Simulation summary

| Crystal | Space group | Theory | Result |
|---|---|---|---|
| Ni2ScGe | P6_3/mmc, hexagonal | r²SCAN | wavelength of the reflectance dip 390 nm; reflectance at the dip minimum 39 % |
| Al3IrY3Ge2 | P-62m, hexagonal | r²SCAN | mean net atomic charge of Y from Bader analysis 1.61 e; mean net atomic charge of Ir from Bader analysis -4.34 e; mean net atomic charge of Al from Bader analysis 1.36 e; mean net atomic charge of Ge from Bader analysis -2.28 e |
| Ga3Zn2Zr | Cmmm, orthorhombic | r²SCAN | imaginary part of the dielectric constant due to interband transitions at 0.5 eV 46; imaginary part of the dielectric constant due to interband transitions at 0.75 eV 30; imaginary part of the dielectric constant due to interband transitions at 1 eV 27; imaginary part of the dielectric constant due to interband transitions at 1.25 eV 33; imaginary part of the dielectric constant due to interband transitions at 1.5 eV 41; imaginary part of the dielectric constant due to interband transitions at 2 eV 37 |
| Cr2VTe6 | C2/m | r2SCAN+rVV10 | resistivity–mean free path product along the worst axis 87.2 ×10⁻¹⁶ Ω m² |